Within DFT (PBEsol), the band of the O-H stretch of hydrogen-bonded OH bonded to Hf and Si (one mode per cell) at the reacting site before the step O-HfCl3* + HCOOH → O-HfCl2(O2CH)* + HCl (earlier: HfCl4 binds at O-H and loses Cl as HCl) on alpha-cristobalite SiO2 (101) surface carrying 4.9 × 10¹⁴ single silanols/cm² (lateral cell size 1.6 nm²) is found to have a d_avg of the bonds involved in the stretching mode of 0.998 Å.